Computed values

tetragonal CeU2O6 (space group I4/mmm)
functional: r2SCAN+U
volumetric mass density: 9.65 g/cm³
decomposition energy ΔEd (compound minus competing phases): 12 meV/atom
DOS at EF: 0.31 per eV per atom

tetragonal Ba3Sc2O5Cl2 (space group I4/mmm)
functional: optB86b-vdW
volumetric mass density: 5.02 g/cm³
decomposition energy ΔEd (compound minus competing phases): -20 meV/atom

cubic Cs6PtBi (space group Fm-3m)
functional: r²SCAN
volumetric mass density: 2.65 g/cm³
cohesive energy of the solid: 1.66 eV atom⁻¹
DOS at EF: 0.39 per eV per atom

orthorhombic barium zirconium selenide (BaZrSe3) (space group Pnma)
functional: r2SCAN+rVV10
volumetric mass density: 5.50 g/cm³
decomposition energy ΔEd (compound minus competing phases): 27 meV/atom
cohesive energy of the solid: 5.20 eV atom⁻¹

kamiokite (Fe2Mo3O8)
functional: r2SCAN+U
volumetric mass density: 5.98 g/cm³
decomposition energy ΔEd (compound minus competing phases): 94 meV/atom
observed: density = 5.96 g/cm³ (kamiokite, measured specific gravity)

B2SeS2 (space group Cm)
functional: r2SCAN+rVV10
volumetric mass density: 2.85 g/cm³
cohesive energy of the solid: 4.57 eV atom⁻¹

LiCuFe2S4 (space group Fmm2)
functional: r²SCAN
volumetric mass density: 3.20 g/cm³
cohesive energy of the solid: 4.01 eV atom⁻¹

orthorhombic TmTi3Bi4 (space group Fmmm)
functional: GGA-PBEsol
volumetric mass density: 10.57 g/cm³
DOS at EF: 0.41 per eV per atom